amorphous Al2O3 with 7.2 F per nm², Cl atom (bonded to Al, and to Al of the surface) of intact adsorbed AlCl3, coverage 0.90 per nm²
functional: HSE06 ΔSCF on r2SCAN+rVV10 geometries
remark: its lab check passed, but had no case like this; one small patch, and a learned potential made the glass; the surface is metastable, as it has a lower form; a bond of the surface opens
core-level Cl 2p3/2 binding energy (from the vacuum level of the adsorbate-free surface, calibrated to one measured line): 206.16 eV

Sc-doped rutile TiO₂ with 2 Sc replacing Ti and 1 O vacancy per 8 formula units, +2% biaxially strained (110) film, most stable arrangement identified, orthorhombic Imm2
functional: r2SCAN+rVV10
remark: not checked against measurements; for one orientation of the dopants
mean bond length of Ti: 1.937 Å
shortest bond of Ti: 1.773 Å
effective coordination number of Ti: 5.2
largest displacement of Ti from its ideal site: 0.41 Å
mean bond length of Sc: 2.121 Å
shortest bond of Sc: 2.076 Å

β-Si₃N₄(0001) surface with 6.0 OH and 6.0 NH groups per nm², etch step (*N)2(*NH)SiF + HF(g) + H2O(g) → (*N)(*NH)SiF2 + *NH + H2O(g) (HF breaking the Si-N back bond (to *N), with H2O as the proton's relay), surface area of 1.50 nm² per cell
functional: transition-state theory on RPBE//r2SCAN+rVV10
remark: r2SCAN+rVV10 missed its lab check on barriers; the surface is metastable, as it has a lower form
log10 of the rate constant of crossing the barrier in s⁻¹ (from the adsorbed state, 25 °C): -14.3
log10 of the rate constant of crossing the barrier in s⁻¹ (from the adsorbed state, 250 °C): -3.4
log10 of the rate constant of crossing the barrier in s⁻¹ (from the adsorbed state, 600 °C): 2.4

SiO₂ on (001)-oriented Si₀.₇₅Ge₀.₂₅ strained to match the silicon lattice, O atom (bonded to 2 Si at 1.61 to 1.63 Å with an angle of 166°; 1.6 Å from the defect's centre; 0.4 Å into the amorphous SiO2 from the interface) at a Si dangling bond (backed by two Si and one O) (charge 0; spin moment 1 μB; 0.8 Å into the Si0.75Ge0.25 from the interface) in a stack
functional: r2SCAN ΔSCF on HSE06 geometries
remark: atoms' shifts narrowly missed their lab check; one small model of the interface; the alloy is an ordered stand-in; the mean of any spin-split line
core-level O 1s binding-energy shift (relative to the mean line inside the amorphous SiO2 without the defect): -1.06 eV

adsorbed SiH₄ on fluorinated bixbyite-phase Y₂O₃(111) with a bridging F density of 3.1 nm⁻², molecular adsorption, coverage 0.52 nm⁻²
functional: r2SCAN+rVV10
net Bader charge on the adsorbate: 0.04 e
vacuum level shift on adsorption: 0.41 eV

monoclinic ZrO₂, Fe incorporated on the Zr sublattice (Fe_Zr), charge +1, spin 5/2, about C1 symmetry, nucleus: O with 1 Fe at 2.07 Å and 3 Zr at 2.11 to 2.24 Å, 2.07 Å from the atom with the most spin
functional: r2SCAN on HSE06 geometries
remark: in a test radical the isotropic part was over 25% off the all-electron value
isotropic ¹⁷O hyperfine coupling a: -14.7 MHz
axial ¹⁷O hyperfine coupling b (A∥ = a + 2b): -3.39 MHz

COH* dissociation to CO* + H* at the (321) surface of molybdenum
functional: harmonic transition-state theory on r2SCAN+rVV10//rev-vdW-DF2
remark: the same calculation in rev-vdW-DF2 missed its lab check on barriers
log10 of the forward rate constant in s⁻¹ (200 °C): 8.9
log10 of the forward rate constant in s⁻¹ (300 °C): 9.6
log10 of the forward rate constant in s⁻¹ (400 °C): 10.1
log10 of the backward rate constant in s⁻¹ (300 °C, per site at unit coverages): -3.0

reaction Ru(acac)2(CO)2* → Ru(acac)2(CO)* + CO* on Ru(0001) precovered with 12.6 Si per nm², 1.59 nm² cell, acac: acetylacetonate
functional: rev-vdW-DF2
remark: the layer has a lower arrangement that the search missed; the search may have missed a lower arrangement of the layer; DFT didn't follow the whole path
Ru-C distance in the transition state (breaking bond): 2.03 Å
magnitude of the transition state's imaginary frequency (rigid slab): 111 cm-1
net Bader charge on the adsorbate in the transition state: -1.73 e